First-principles data

compound & symmetry & system & functional & electron work function [eV] \\
\hline
AgCuPd$_2$ & No. 123 & (110) surface & r2SCAN+rVV10 & 4.92 \\
ditantalum carbide & No. 60 & (010) surface & r²SCAN & 3.55 \\
ScTe3 & P21/m & (10-4) surface & vdW-DF-cx & 5.11 \\
Ir$_2$AlO$_6$ & No. 14 & (11$\bar{1}$) surface & r²SCAN & 6.57 \\